| crystal | symmetry | system | method | result |
|---|---|---|---|---|
| MgGaSbSe | Pmm2 | - | r2SCAN+rVV10 | bulk modulus 52 GPa |
| Sc7Ti2TaN10 | P2/m, #10 | (201) face | r2SCAN meta-GGA | surface energy 1.65 J m-2 |
| Rb2KBi3O9 | P4/mmm, #123 | (001) face | r2SCAN meta-GGA | surface energy 0.66 J m-2 |
| TiAl7 | P4/nmm, #129 | (001) face | r2SCAN meta-GGA | surface energy 1.04 J m-2 |
| HfZrCu | C2/m, #12 | (20-1) face | r2SCAN meta-GGA | surface energy 1.84 J m-2 |
| Pb3Cu8ZnO8 | P2, #3 | - | r2SCAN+U | formation energy per atom -0.87 eV per atom |
| Tl2Zn3Se4 | Pmc2_1, #26 | - | r2SCAN meta-GGA | shear modulus of elasticity 16 GPa; tensile modulus 41 GPa |
| In2SeS2 | P-3m1 | - | r2SCAN+rVV10 | shear modulus of elasticity 22 GPa; tensile modulus 56 GPa |
| AgCuB2Se4 | P2221 | - | derived from AMSET without the carriers' screening of phonons (r2SCAN's bands fitted to HSE06's, with spin-orbit coupling), and from the phonons' Boltzmann equation (r2SCAN) | n-type zT_max at 900 K with κ_lat extrapolated from 300 K 0.93 |
| Hg2GaTe3I | Pmn2_1, #31 | - | r2SCAN+rVV10 | formation energy per atom -0.28 eV per atom |
| K4Tl4Al6Si6O24ClF | P23 | - | r2SCAN meta-GGA | bulk modulus 76 GPa |
| BaSn2(OH)6 | R-3 | - | TASK | calculated bandgap energy 3.67 eV |
| ZnGeN2 | I-42d, #122 | temperature: 300, mass of: N, mass: 3.0 | Boltzmann equation in the hybrid HSE06, with N's mass set to 3 | proportion of lattice thermal conductivity due to interband phonon tunnelling at 300 K (Boltzmann transport, HSE06, modified mass for one element) 0.33 %; four-phonon scattering fraction for heat-carrying phonons at 300 K (BTE, HSE06, one element's mass changed) 2.2 %; κ_L-weighted median phonon MFP at 300 K (HSE06 BTE, one element's atomic mass modified) 415.0 nm; lattice thermal conductivity along the a axis at 300 K from the Boltzmann transport equation using HSE06, with the mass of one element altered 76.34 W m⁻¹ K⁻¹; BTE-calculated LTC along the b axis at 300 K using the HSE06 hybrid functional with one element assigned a different mass 76.34 W m⁻¹ K⁻¹; κ_lat,c (300 K, BTE, HSE06, mass substitution on one element) 88.99 W m⁻¹ K⁻¹ |
| YCuSi2 | Cmcm, #63 | start: r²SCAN | G0W0@r2SCAN | hot-electron lifetime at 2 eV (G0W0) 13.2 fs; inelastic mean free path of electrons at 2 eV from one-shot GW 8.1 nm; G0W0 hole lifetime at 2 eV 15.1 fs; inelastic mean free path (IMFP) of 2 eV holes from G₀W₀ 8.3 nm; inelastic mean free path of electrons at 5 eV from one-shot GW 1.4 nm |
| ordered Mg0.25Zn0.75O | Pmn2_1, #31 | (110) face | r2SCAN meta-GGA | surface energy 1.19 J m-2 |
| TaOI3 | C2/m | - | HSE06 hybrid DFT | calculated smallest direct gap 1.81 eV |
| Mg2HgSe3 | Cc, #9 | - | MPB, on r2SCAN+rVV10 with the gap of HSE06 | minimum waveguide pitch (two guides, λ = 1550 nm) 1754 nm |
| La2O2(O2) | Immm | - | r2SCAN meta-GGA | static dielectric constant κ 15.7 |
| TaCu3Po4 | Fmm2, #42 | - | r2SCAN's bands fitted to HSE06's (with spin-orbit coupling) | E_CBM − E_VBM of the bands used (HSE06+SOC) 0.99 eV |
| TiTaRe2 | Fm-3m, #225 | (311) face | r2SCAN meta-GGA | surface energy 3.58 J m-2 |
| Fe3Co2Rh3 | R-3m, #166 | - | r2SCAN meta-GGA | calculated bandgap energy 0.00 eV |
| Na2GaAlSn4 | P2_1, #4 | temperature: 900, bands: hse06, carriers: electrons, doping: 19 | perturbation theory (r2SCAN) | AMSET input high-frequency relative permittivity 19.4 |
| Zn3CoS4 | I-42m | - | r2SCAN meta-GGA | bulk modulus 78 GPa |
| Sc3ZrN4 | Pm-3m, #221 | - | r2SCAN meta-GGA | shear modulus of elasticity 177 GPa; tensile modulus 423 GPa |